Formula & Case & Theory & Remark & O 1s BE (vs. E$_{vac}$ of the adsorbate-free surface, one-point calibration to experiment) [eV] & Oxygen 1s core-electron binding energy shift (ΔCEBE) from the same level in the substrate [eV] \\
\hline
amorphous SiO$_{2}$ surface at a coverage of 4.1 F atoms per nm² & surface O atom (bonded to 2 Si, and to Hf of the adsorbate; 0.5 Å below the adsorbate-free surface's top heavy atom) beside intact adsorbed Hf(OMe)4, 0.69 nm⁻² coverage & HSE06 ΔSCF on r²SCAN+rVV10 geometries & its lab check passed, but had no case like this; one small patch, and a learned potential made the glass; the surface is metastable, as it has a lower form; at best metastable, as a reacted form is lower & 538.56 & -0.25 \\
hydroxylated (0001) surface of α-Al$_{2}$O$_{3}$ with OH coverages of 5.1 nm⁻² (terminal) and 5.1 nm⁻² (bridging) & surface O atom (bonded to 3 Al; accepting an H bond from O; 2.4 Å below the adsorbate-free surface's top heavy atom) beside intact adsorbed MeOH, 0.73 nm⁻² coverage & PBEsol ΔSCF on r²SCAN+rVV10 geometries & a bond of the surface opens & 536.44 & -0.07 \\
a-HfO$_{2}$ functionalized with OH at 6.7 groups/nm² & surface O atom (bonded to H and Hf, and to Hf of the adsorbate; accepting an H bond from O; 2.1 Å below the adsorbate-free surface's top heavy atom) beside the adsorbed product of the step O-Hf(NMe2)3* + H2O → O-Hf(NMe2)2(OH)* + HNMe2 (earlier: Hf(NMe2)4 binds at O-H and loses NMe2 as HNMe2), 0.84 nm⁻² coverage & HSE06 ΔSCF on r²SCAN+rVV10 geometries & its lab check passed, but had no case like this; one small patch, and a learned potential made the glass; the product may have lower forms & 536.21 & 1.86 \\
clean ($\bar{1}$11)-oriented monoclinic ZrO$_{2}$ surface & O atom (in C9H21O3Ti; bonded to C and Ti) of reacted Ti(OiPr)4 (split into C9H21O3Ti (on O and Zr) and C3H7O (on Zr)), 0.56 nm⁻² coverage & PBEsol ΔSCF on r²SCAN+rVV10 geometries & its lab check passed, but had no case like this; other products may be lower & 536.64 & 1.30 \\